| Compound | Symmetry | Case | Functional | Remark | Result | measured |
|---|---|---|---|---|---|---|
| CsPbBr₂Cl | P4/mmm, #123 | +1.6% biaxial strain in the (100) plane, other dimensions held | PBEsol0 | - | theoretical band gap 3.3 eV | unstrained CsPbBr2Cl (phase not stated): band gap 2.57 eV (polycrystal) |
| L10 AgAu | P4/mmm | +1% uniaxial strain along [100] | EAM (force field) | - | volume 17 Å³ per atom | - |
| Sc₂Ge₂Te₅ | P3̄m1, #164 | - | vdW-DF-C09 | - | mean electron effective mass 0.49 electron masses | - |
| calcite-type gallium borate | - | - | LDA | - | mean electron effective mass 0.61 electron masses | - |
| hexagonal sodium antimonide | P6₃/mmc, #194 | - | LDA | - | hole mass (harmonic mean over directions) 0.202 m_e | - |
| MgZnSe2 | Cm | +2.4% uniaxial strain along [001] | PBE | - | volume 26 Å³ per atom | - |
| GeSe | P63/mmc | - | MACE-MPA-0 (machine-learned potential) | doubtful: it includes the strain energy of another functional's geometry | energy relative to the rocksalt structure 29.33 meV/atom | - |
| PbCu₂ | I4/mmm, #139 | - | EAM (force field) | - | lowest optical phonon at the zone centre (negative if imaginary) 73.85 cm⁻¹ | - |